Calculated properties

formula & space group & system & method & remark & result \\
\hline
V15RhB16 & Pmm2 & dilute Rh solute & DFT (r2SCAN) & - & impurity solution enthalpy 0.73 eV; dopant solution enthalpy ΔH$_{sol}$ at the solid solubility limit 0.97 eV; volume change per dopant atom 1.7 Å3; vacancy–solute binding energy E$_b$ 0.99 eV \\
Sr3Al2P4 & C2/c & - & hybrid DFT (HSE06) & - & computed direct gap E$_g$^dir 1.97 eV; computed E$_g$ (with SOC) 1.97 eV \\
Ni$_4$SnSb$_{12}$(110) surface & Im-3, no. 204 & without spin polarization & DFT (r2SCAN) & - & γ$_{surf}$ 0.41 J/m^2 \\
Pd$_3$SiTe$_5$(0001) surface & P31m, no. 157 & - & DFT (r2SCAN) & on the first side of (0001), with the saddle 0.17 eV below the gas & r2SCAN activation energy for H$_2$S dissociation from the gas phase 0.00 eV \\